First-principles data

Task: estimate the r²SCAN result for Nb8BaO14 (Pbam).
Answer: isochoric specific heat at 298 K 0.404 J/(g K)